Simulation summary

La2Au3AgAl4 (P-4m2); r2SCAN; density of states within about 0.4 eV of the Fermi level: 0.500 states/eV per atom
ZrTi2Pt9 (P4/mmm); HSE06 (remark: doubtful: the average over energy may be far from the value at the Fermi level itself, and can even change the other way); density of states within about 0.4 eV of the Fermi level: 0.287 states/eV per atom
YNi3Si2 (P63/mmc), La-on-Y substitution (La_Y), with 25% lanthanum; SCAN; density of states within about 0.4 eV of the Fermi level: 0.555 states/eV per atom
GdFe5 (P6/mmm), neutral Fe vacancy (8-fold site), 36-atom cell; HSE06; density of states within about 0.4 eV of the Fermi level: 0.433 states/eV per atom; spin polarisation near the Fermi level: -48.49 %; net spin moment of the cell: 29.86 μB; largest spin moment on one atom: 7.589 μB